Simulation summary

Li₃NiC₄ (No. 71), in the unit cell of Sc₃NiC₄ by DFT-PBEsol => mean nearest-neighbour distance 1.782 Å, average distance from the Li site to its first coordination shell 2.378 Å
LaYLu₂O₆ (No. 155), in the unit cell of LaYSc₂O₆ by DFT-PBE => mean nearest-neighbour distance 2.140 Å, Lu-site bond length averaged over the 6 nearest neighbours 2.126 Å
Cd2SSe (Pmn21), +2.4% shear strain between [100] and [010] by DFT (LDA) => mean nearest-neighbour distance 2.513 Å, shortest Se nearest-neighbour distance 2.578 Å, distance from Se to its farthest first-shell neighbor 2.598 Å
SnSb₂Te₄, 2D sheet, in-plane εxx = εyy = +3% by DFT-PBEsol => mean nearest-neighbour distance 3.066 Å, z_max − z_min of the atomic positions 10.68 Å, shortest Sn nearest-neighbour distance 3.140 Å, distance from Sn to its farthest first-shell neighbor 3.140 Å
Ti₂TaVO₈ (No. 25), sheared by +1.5% between the [100] and [001] axes by DFT-PBEsol => mean nearest-neighbour distance 1.859 Å, shortest Ti nearest-neighbour distance 1.812 Å, distance from Ti to its farthest first-shell neighbor 1.985 Å
Bi₂SbSe₃ (No. 156), in the unit cell of Bi₂SbTe₃ by PBE+D3(BJ) => mean nearest-neighbour distance 2.957 Å, average distance from the Se site to its first coordination shell 2.996 Å
Ba₂TiTaO₆ (No. 123), (001) biaxial strain, ε∥ = -2.25%, ε⊥ = 0 by DFT-PBE => mean nearest-neighbour distance 2.154 Å, shortest Ba nearest-neighbour distance 2.774 Å, distance from Ba to its farthest first-shell neighbor 2.935 Å
TiNbAl2 (Fm-3m), on the lattice of TiNbRu2 by DFT-PBEsol => mean nearest-neighbour distance 2.679 Å, Al-site bond length averaged over the 8 nearest neighbours 2.679 Å
YAlN₂ (No. 156), in the unit cell of InAlN₂ by DFT-PBEsol => mean nearest-neighbour distance 1.958 Å, Y-site bond length averaged over the 4 nearest neighbours 2.142 Å
Sn₂SrCaHf₄O₁₂ (No. 139), in the unit cell of Sn₂SrCaTi₄O₁₂ by DFT (LDA) => mean nearest-neighbour distance 2.055 Å, Hf-site bond length averaged over the 6 nearest neighbours 1.930 Å
TiWTe4 (P-6m2), on the lattice of NbWTe4 by rev-vdW-DF2 => mean nearest-neighbour distance 2.761 Å, Ti-site bond length averaged over the 6 nearest neighbours 2.767 Å
BaCuF4 (Cmc21), -3% uniaxial strain along [001], other dimensions held by DFT-PBEsol => mean nearest-neighbour distance 2.073 Å, shortest Cu nearest-neighbour distance 1.914 Å, distance from Cu to its farthest first-shell neighbor 2.161 Å